First-principles data

[MACE-MPA-0 (machine-learned potential)] Sc2Ti2Ni7Pd5 (space group I-42m): K0 = 160 GPa
[DFT (PBEsol)] CuAu2Y3Mg3 (space group P-62m): K0 = 74 GPa
[PET-MAD-S 1.6 (machine-learned potential)] Al8W5Mo (space group Cmmm): K0 = 162 GPa
[PET-OMAD-S (machine-learned potential)] Ti4NbGa3 (space group I4/mmm): K0 = 123 GPa